barium zirconium trisulfide [C2/m, no. 12]
functional: r²SCAN+rVV10
mean Bader basin volume (Ba): 27.4 Å³
mean Bader basin volume (Zr): 12.1 Å³
mean Bader basin volume (S): 29.5 Å³

AgScW2O8 [P1]
functional: r2SCAN
mean Bader basin volume (Ag): 17.9 Å³
mean Bader basin volume (Sc): 9.2 Å³
mean Bader basin volume (W): 9.2 Å³
mean Bader basin volume (O): 13.4 Å³

C8H16CuN4O2 [P-1, no. 2]
functional: r²SCAN+rVV10
mean Bader basin volume (N): 13.1 Å³
mean Bader basin volume (H): 6.2 Å³
mean Bader basin volume (Cu): 11.8 Å³
mean Bader basin volume (C): 7.8 Å³
mean Bader basin volume (O): 18.5 Å³

MgMnTi(PO4)3 [Cc, no. 9]
functional: r²SCAN+U
mean Bader basin volume (Mg): 5.2 Å³
mean Bader basin volume (Mn): 7.6 Å³
mean Bader basin volume (Ti): 6.9 Å³
mean Bader basin volume (P): 2.8 Å³
mean Bader basin volume (O): 15.5 Å³

Hf2MnAl3 [R-3m, no. 166]
functional: r2SCAN
mean Bader basin volume (Hf): 17.1 Å³
mean Bader basin volume (Mn): 18.8 Å³
mean Bader basin volume (Al): 16.2 Å³

ordered Cs0.5K1.5UTe3 [C2/m, no. 12]
functional: r²SCAN+rVV10
mean Bader basin volume (Cs): 39.1 Å³
mean Bader basin volume (K): 23.3 Å³
mean Bader basin volume (U): 23.5 Å³
mean Bader basin volume (Te): 52.2 Å³

Mn(SO4)F [P-1, no. 2]
functional: r²SCAN+U
mean Bader basin volume (Mn): 7.8 Å³
mean Bader basin volume (S): 3.4 Å³
mean Bader basin volume (O): 15.0 Å³
mean Bader basin volume (F): 14.3 Å³

AgMn3Sn2S8 [R3m, no. 160]
functional: r2SCAN
mean Bader basin volume (Ag): 21.4 Å³
mean Bader basin volume (Mn): 11.0 Å³
mean Bader basin volume (Sn): 17.9 Å³
mean Bader basin volume (S): 25.7 Å³

Cs2MgCl4 [Pnma, no. 62]
functional: r²SCAN+rVV10
mean Bader basin volume (Cs): 38.7 Å³
mean Bader basin volume (Mg): 5.8 Å³
mean Bader basin volume (Cl): 37.4 Å³

La2Rh4Sb3Te [P-4m2, no. 115]
functional: r2SCAN
mean Bader basin volume (La): 22.6 Å³
mean Bader basin volume (Rh): 20.8 Å³
mean Bader basin volume (Sb): 22.8 Å³
mean Bader basin volume (Te): 23.1 Å³

potassium isocyanate [R3m, no. 160]
functional: r2SCAN
mean Bader basin volume (K): 20.9 Å³
mean Bader basin volume (C): 7.4 Å³
mean Bader basin volume (O): 20.3 Å³
mean Bader basin volume (N): 24.5 Å³

C3H9AlCl3P [P21/m]
functional: r²SCAN+rVV10
mean Bader basin volume (Al): 4.9 Å³
mean Bader basin volume (C): 13.1 Å³
mean Bader basin volume (P): 13.8 Å³
mean Bader basin volume (H): 6.6 Å³
mean Bader basin volume (Cl): 34.8 Å³